* interstitial O near the interface of orthorhombic Hf0.5Zr0.5O2(100) on amorphous SiO2, 1.2 Å into the amorphous SiO2 from interface 1, bonded to 1 O + 1 Si at charge +2, bonded to 1 Hf + 1 Si at charge -2: r2SCAN (remark: one site in one model; one charge is only metastable; includes a wider rearrangement of the stack; the defect moves or rebonds away from this site; its depth differs with its charge; the same calculation in HSE06 missed its lab check) transition level above valence band of orthorhombic Hf0.5Zr0.5O2 (+2/+1) -0.12 eV
* O vacancy close to the o-Hf0.5Zr0.5O2(100)/a-Al2O3 heterointerface, a-Al2O3 side of interface 1, d = 0.7 Å: HSE06 (remark: one site in one model; a lower structure may be missing; this method missed its lab check) transition level above valence band of orthorhombic Hf0.5Zr0.5O2 (+2/+1) 4.42 eV